DFT results

## C, sheet, -0.8% biaxial strain in its plane
r2SCAN results
lowest optical phonon frequency at Γ (imaginary shown as negative): 886.5 cm⁻¹

## GaBPSb [R3m]
PBE results
lowest optical phonon frequency at Γ (imaginary shown as negative): 84.70 cm⁻¹

## MnFePtCo5 [Pmmm]
MACE-MPA-0 (machine-learned potential) results
lowest optical phonon frequency at Γ (imaginary shown as negative): 98.36 cm⁻¹

## AgCuCl2 [R-3m]
PBE results
lowest optical phonon frequency at Γ (imaginary shown as negative): -67.18 cm⁻¹

## bismuth(I) chloride [C2/m]
PET-OMAD-S+D3(BJ) (machine-learned potential) results
remark: doubtful: it relaxed to a cell whose proportions differ from the given one's by over 8%
lowest optical phonon frequency at Γ (imaginary shown as negative): 30.55 cm⁻¹

## HfSeTe, nanosheet, in-plane strain: +0.75%, biaxial
MACE-MPA-0 (machine-learned potential) results
lowest optical phonon frequency at Γ (imaginary shown as negative): 98.63 cm⁻¹

## Ba3HfZrSnO9 [Amm2]
MACE-MPA-0 (machine-learned potential) results
lowest optical phonon frequency at Γ (imaginary shown as negative): 75.56 cm⁻¹

## Sr3Ti2NbO9 [P4/mmm]
SevenNet-l3i5 (machine-learned potential) results
lowest optical phonon frequency at Γ (imaginary shown as negative): 66.72 cm⁻¹